Computed values

[r2SCAN+rVV10] one Na atom on free-standing monolayer 1H-MoS2 with a 21.8° tilt boundary of pentagons and heptagons, with S-S bonds, at the transition state for passing through: out-of-plane distance from the centre plane of the sheet = 0.60 Å, net Bader charge of Na = 0.77 e, distance of closest approach between Na and S atoms = 2.42 Å, distance of closest approach between Na and Mo atoms = 2.54 Å, ΔE_def(sheet) = 1.48 eV